formula	system	functional	remark	result
underdense amorphous InGaZnO₄ of density 5.24 g/cm³	O atom (neighbours Ga at 1.87 Å (which has 4 O), Ga at 1.88 Å (4 O), Zn at 1.99 Å (4 O); 3.12 Å from the defect) at interstitial H (charge -1; as H on metal; nearest metals Ga at 1.5 Å, Zn at 2.7 Å, Ga at 2.8 Å, Ga at 3.0 Å and In at 3.0 Å)	LAK ΔSCF on r2SCAN geometries	not checked against measurements; a learned potential made the glass; usually not the lowest form at this charge; without the cell's charged background, about 0.2 eV higher per unit of positive charge	O 1s binding energy relative to the average for oxygen in the defect-free film 0.22 eV
α-cristobalite SiO₂(101) surface with 4.9 single silanol groups per nm²	In atom (in C2H6In; bonded to 2 C, and to 2 O of the surface) of the adsorbed product of the step O-H* + InMe3 → O-InMe2* + CH4, coverage 0.61 per nm²	r2SCAN ΔSCF on r2SCAN+rVV10 geometries	its lab check passed, but had no case like this; its calibration, in a metal, may not carry over; the product may have lower forms	In 3d5/2 BE (vs. E_vac of the adsorbate-free surface, one-point calibration to experiment) 450.46 eV